PET-MAD-S 1.6 (machine-learned potential) gives intermetallic Mg$_2$CdAuZn$_4$ (Pm) a Voigt–Reuss–Hill shear modulus of 15.78 GPa, a Young's modulus (Voigt–Reuss–Hill average) of 44.20 GPa, a ν$_H$ of 0.401, a polycrystalline longitudinal sound velocity of 3.643 km s⁻¹, a polycrystalline transverse sound velocity of 1.481 km s⁻¹ and a Debye temperature (elastic) of 190.9 K.
rev-vdW-DF2 gives ordered HgSe$_{0.75}$S$_{0.25}$ (Cc) a mean atomic volume of 26.6 Å3/atom.
MACE-MPA-0 (machine-learned potential) predicts that Ti2TaAl (P4/mmm) has a Voigt–Reuss–Hill shear modulus of 36.23 GPa, a Young's modulus (Voigt–Reuss–Hill average) of 99.30 GPa, an elastic stiffness coefficient c$_{11}$ of 137.4 GPa, an elastic stiffness coefficient c$_{12}$ of 132.8 GPa, an elastic stiffness coefficient c$_{13}$ of 100.4 GPa and an elastic stiffness coefficient c$_{33}$ of 213.0 GPa.
LDA predicts that calcium tin sulfide (CaSn$_2$S$_3$) (P$\bar{3}$m1) (remark: doubtful: the gap is so narrow that the bands may be inverted) has a hole effective mass m$_h$* harmonically averaged over directions of 0.157 m₀.
r2SCAN predicts that intermetallic Sc$_4$PtNi$_2$Sn (R$\bar{3}$m) has an elastic stiffness coefficient c$_{33}$ of 174.0 GPa, an elastic stiffness coefficient c$_{44}$ of 31.28 GPa, a ν$_H$ of 0.375, a polycrystalline longitudinal sound velocity of 4.646 km s⁻¹, a polycrystalline transverse sound velocity of 2.078 km s⁻¹ and a Debye temperature (elastic) of 266.9 K.
PBEsol predicts that sodium hafnium chloride (NaHf$_2$Cl$_6$) (P$\bar{3}$1m) has an E$_f$ of -1.59 eV per atom.
SevenNet-l3i5 (machine-learned potential) predicts that intermetallic Ti$_6$CoPd (I4/mmm) (remark: doubtful: it relaxed to a cell whose proportions differ from the given one's by over 8%; without LO-TO splitting) has an ω$_{max}$(Γ) of 231 cm^-1.
LDA gives KOsOBr$_4$ (C2/m) (remark: doubtful: it includes the strain energy of another functional's geometry) an E$_f$ of -1.19 eV per atom.
HSE06 predicts that barium silver germanide (BaAg$_2$Ge$_2$) (I4/mmm) (uniaxially strained by +2.4% along [100]) has an electronic DOS in a window of about ±0.2 eV centered on the Fermi energy of 0.317 states/eV per atom.
WC gives intermetallic IrPt$_2$CoAl$_4$ (Cmmm) a calculated band gap of 0.00 eV.
PET-OMat-S (machine-learned potential) gives Lu3MnFeSb3O14 (R-3m) (remark: not the ground state) a mean atomic volume of 12.3 Å3/atom.
PBEsol+DMFT gives manganese copper silicide (Mn$_2$CuSi) (F$\bar{4}$3m) a largest persistent d-electron local moment in the paramagnet of 2.420 μB and a largest instantaneous d-shell magnetic moment of 2.900 μB.
BEEF-vdW gives strontium gold antimonide (SrAu$_4$Sb$_2$) (R$\bar{3}$m) (remark: doubtful: it includes the strain energy of another functional's geometry) an E$_f$ of -0.31 eV per atom.
r2SCAN gives intermetallic HfNi$_2$Ru$_4$Zn (Amm2) (-2.25% (001) biaxial strain, out-of-plane dimension fixed) a calculated band gap of 0.00 eV.
r2SCAN predicts that intermetallic MnFe$_3$Al$_2$ (Cmmm) (at p = 8 GPa) has a magnetic moment per atom of 1.03 μB/atom.
PET-OMat-S (machine-learned potential) predicts that ZnPb$_4$S$_4$Se (P1) (remark: without LO-TO splitting) has an ω$_{max}$(Γ) of 247 cm^-1.